Simulation summary

Formula	Space group	Case	Functional	Remark	Result
sapphire (Al2O3)	-	F atom occupying an O lattice site (F(O)), on 1 of 24 sublattice sites	DFT (PBEsol)	-	lattice constant a 4.823 Å; lattice constant c 13.09 Å; mean distance from the doped site to its 4 nearest neighbours 2.073 Å; change in volume per atom 2.540 %
ordered SnSe1.5S0.5	-	vanadium atom occupying a Sn lattice site (next to 6 Se) in a sheet, on 1 of 12 sublattice sites	DFT (PBEsol)	-	largest spin moment on one atom 1.054 μB
In3Se2S	-	sheet	HSE06@PBE	doubtful	electron affinity 4.31 eV
rhombohedral CaHfO2F2	R3m	neutral Ca vacancy (V(Ca)), 24 atoms per supercell, pure elements as reference	SevenNet-0 (machine-learned potential)	-	formation energy 9.55 eV